First-principles data

zincblende aluminum monophosphide(110) surface, 5.8 Å thin film by PBE+D3(BJ) -> ionization potential 5.46 eV
MnCoNi6 [P4/mmm, tetragonal] by GGA-PBE -> magnetic moment per atom 1.15 μ_B/atom
TaGe2 (tantalum digermanide), (0001)-oriented film, roughly 9 angstroms thick by GGA-PBEsol -> DOS near E_F (about ±0.2 eV) 0.686 states/eV per atom
MoWO6 [P-1, triclinic] by PET-OMat-S (machine-learned potential) -> elastic Debye temperature θ_D 352.1 K
TiNbO4 [Cmmm], (100) surface, 6.7 Å film by GGA-PBE -> average nearest-neighbor distance 1.911 Å, film thickness measured between the outermost atomic centers 6.259 Å, shortest interatomic contact 1.820 Å
chalcopyrite beryllium silicon nitride [I-42d, tetragonal] by SevenNet-0 (machine-learned potential) -> formation energy from the elements -1.27 eV/atom
SnC2Si9 [P3] by LDA -> harmonic mean of the directional hole effective masses 0.329 m_0
PtNiGe2(100) surface [Pmn2_1, orthorhombic], 7.2 Å thin film by GGA-PBE -> vacuum work function 4.69 eV
PbTi3(0001) surface [P6_3/mmc, hexagonal], 4.7 Å thin film by GGA-PBE -> DOS near E_F (about ±0.2 eV) 1.927 states/eV per atom
ZnSiP2 [P3m1] by GGA-PBEsol -> DOS near E_F (about ±0.4 eV) 0.209 states/eV per atom
MoVS4 [P-6m2], neutral S vacancy (next to 3 V), 24-atom cell, from the pure elements by rev-vdW-DF2 -> energy of formation 1.87 eV
GeSiO4 [Cmmm, orthorhombic] by MACE-MPA-0+D3(BJ) (machine-learned potential) -> modulus of rigidity (Hill average) 171.2 GPa, Young's modulus (Voigt–Reuss–Hill average) 420.7 GPa, Poisson's ratio (Hill) 0.229, longitudinal sound velocity v_l (polycrystalline) 9.650 km/s, polycrystalline shear wave velocity 5.724 km/s, elastic Debye temperature θ_D 916.9 K
HfTiO4 (hafnium titanate) [I-4m2, tetragonal], Nb dopant on a Ti site (NbTi), biaxial ε_∥ = -1.6% on (001), doping level 1/5 by HSE06 (remark: doubtful) -> total magnetic moment per cell 0.500 μB, highest spin moment of any atom 0.138 μB
RuPtO4 [Cmmm], (100) surface, 6.4 Å film by GGA-PBE -> vacuum work function 6.27 eV
WP (tungsten monophosphide), (100)-oriented film, roughly 9 angstroms thick by PW91 -> DOS near E_F (about ±0.2 eV) 0.569 states/eV per atom
Fe5PtNi4 [Pmmm, orthorhombic] by GGA-PBE (remark: without LO-TO splitting) -> highest optical phonon frequency at Γ 271 cm⁻¹
InAs (indium monoarsenide), (110)-oriented film, ~9 Å thick, outermost As replaced by Sb by PBE+D3(BJ) -> calculated minimum direct band gap 0.654 eV
cubic boron monoarsenide(110) surface [F-43m, cubic], 20.4 Å thin film by GGA-PBE -> average nearest-neighbor distance 2.069 Å, film thickness measured between the outermost atomic centers 19.07 Å, shortest interatomic contact 2.012 Å
tetragonal iron hemiboride [I4/mcm, tetragonal] by r²SCAN -> magnetic moment per atom 1.53 μ_B/atom [observed: saturation moment per atom = 1.27 μB (CuAl2 type)]
Ga3AlN4(010) surface [Cm, monoclinic], 6.4 Å thin film by HSE06@PBE -> electron affinity χ 3.57 eV
HfMnGe(10-10) surface [P-62m, hexagonal], 22.6 Å thin film by GGA-PBEsol (remark: doubtful) -> spin polarisation near the Fermi level -27.18 %
zincblende boron monophosphide(110) surface [F-43m, cubic], 11.3 Å thin film by GGA-PBE -> calculated electronic band gap 0.26 eV [observed: bulk BP (F-43m): band gap = 2.1 eV]
beta-NaFeO2-type magnesium silicon nitride(100) surface, 7.9 Å thin film by AM05 (remark: doubtful: it includes the strain energy of another functional's geometry) -> E_surf 2.05 J/m²
Li3Ga2(0001) surface [R-3m, rhombohedral], 13.8 Å thin film by LDA -> DOS near E_F (about ±0.2 eV) 0.390 states/eV per atom
Cu5Zn2 [C2/m], (001) surface, 17.5 Å film by GGA-PBEsol -> average nearest-neighbor distance 2.498 Å, film thickness measured between the outermost atomic centers 16.44 Å, shortest interatomic contact 2.439 Å
HfTa4C5 (tetratantalum hafnium pentacarbide) [C2/m, monoclinic], (100) surface, 9.1 Å thin film by r²SCAN -> vacuum work function 4.49 eV
Si2GeSn [P3m1], (11-20) surface, 6.1 Å film, hydrogen-capped by r²SCAN -> electron affinity χ 2.94 eV
In2MnFeO6 [P-6m2, hexagonal], Cl dopant on an O site (ClO) (next to 1 Fe and 3 In), 16.7% Cl substitution by PBEsol+U (remark: not the ground state; doubtful) -> DOS near E_F (about ±0.4 eV) 0.189 states/eV per atom, spin polarisation near the Fermi level 18.55 %
HfC, (110) film, about 14 Å thick, with Zr for the outermost Hf by LDA -> vacuum work function 3.70 eV
CoAg [P63/mmc] by GGA-PBEsol -> magnetic moment per atom 0.84 μ_B/atom
zincblende gallium mononitride(110) surface, 6.4 Å thin film by PBE0@PBE -> calculated electronic band gap 3.51 eV [observed: bulk GaN (cubic, F-43m): band gap = 3.3 eV]
HfZrO4 (hafnium zirconate) [Cmmm, orthorhombic] by rev-vdW-DF2 -> V/N 12.6 A^3/atom